1. tetragonal CsAcNb2O7 [P4/mmm, No. 123]: r2SCAN, harmonic min ω_opt(Γ) (r2SCAN, < 0 if imaginary) 46 cm⁻¹, ω_max(Γ) (r2SCAN, no LO-TO splitting) 936 cm⁻¹, lowest r2SCAN phonon frequency at zone-boundary points q = G/2 (negative if imaginary) 22 cm⁻¹, r2SCAN imaginary soft-mode frequency (most negative value, 0 if none) 0 cm⁻¹, max. phonon freq. (r2SCAN) 936 cm⁻¹, average phonon frequency ⟨ω⟩ calculated with r2SCAN 311 cm⁻¹
2. orthorhombic Ca7Pd2Au2 [Imm2, No. 44]: r2SCAN with the coupling to phonons γ (r2SCAN) 13.42 mJ/(mol K²)
3. rhombohedral Ti2CN [R-3m, No. 166]: r2SCAN ħω_p (r²SCAN) 6.33 eV, 300 K resistivity of 8-nm-wide square nanowires calculated with the r²SCAN functional 24.1 uOhm cm, electrical resistivity due to phonon scattering at 77 K, calculated with Ziman's formula and the r2SCAN functional 0.59 uOhm cm, r2SCAN Drude scattering time τ at 300 K 9.4 fs, r2SCAN phonon-limited TCR at 300 K 0.498 % per K, resistivity ratio of the least conductive to the most conductive direction at the r2SCAN level 1.06
4. orthorhombic TaMoB2 [Amm2, No. 38]: Eliashberg theory (on r2SCAN's linear response, with PBEsol's spin-orbit correction) coherence length ξ of the defect-free superconductor from r2SCAN, with any correction for spin-orbit interaction 157 nm, λ × mean-squared phonon energy from r2SCAN (SOC correction included, if any) 898 meV², ω_log (r2SCAN, with any SOC correction) 29.4 meV